DFT results

rev-vdW-DF2 gives NH2/Al3Ti(110) adlayer system with Al termination (slab cell with a surface area of 1.4 nm²) (remark: not checked against measurements; the surface itself rearranges; at best metastable in rev-vdW-DF2; may be far too high, as forms that rebuild the surface were set aside) an E_f per adsorbate at 14.3 nm⁻² (average, referenced to NH3(g) and H2(g)) of -0.47 eV. r2SCAN meta-GGA predicts that an O atom (neighbours Ga at 1.85 Å (which has 4 O), Ga at 2.16 Å (5 O), In at 2.18 Å (4 O), Ga at 2.33 Å (6 O); 2.43 Å from the defect) at an O vacancy holding one H (charge 0; as H on metal; the missing O was bonded to 3 Ga; nearest metals Ga at 1.8 Å, Ga at 2.1 Å, Ga at 2.3 Å, Ga at 3.2 Å and Ga at 3.3 Å) in amorphous In-Ga oxide (In:Ga = 1:5) (remark: not checked against measurements; a learned potential made the glass; it may ionize in a larger cell; this form is never the stable one in HSE06) has a ¹⁷O isotropic hyperfine coupling constant of -69.0 MHz, a ¹⁷O HFC tensor principal value of least magnitude of -54.0 MHz, an intermediate-magnitude principal value of the ¹⁷O hyperfine tensor of -54.0 MHz and a largest-magnitude principal value of the ¹⁷O hyperfine tensor of -97.0 MHz.